Zr3NiN (space group Cmcm) by r²SCAN → calculated electronic band gap 0.00 eV
ScFe5Ga7 (space group Imm2) by r²SCAN → resistivity × MFP, worst axis 24.6 ×10⁻¹⁶ Ω m², current spin polarization 50 %
IrPt4 (space group R-3m) by r²SCAN → lightness in the CIE L*a*b* color space 91, a* coordinate in CIELAB color space 0.00, CIE b* 3, metric chroma C*ab 3
Mg2GaVO6 (space group R3) by r²SCAN → second-order elastic constant C11 260 GPa, second-order elastic constant C12 99.8 GPa, second-order elastic constant C13 22.1 GPa, second-order elastic constant C33 172 GPa, second-order elastic constant C44 28.1 GPa, second-order elastic constant C14 40.1 GPa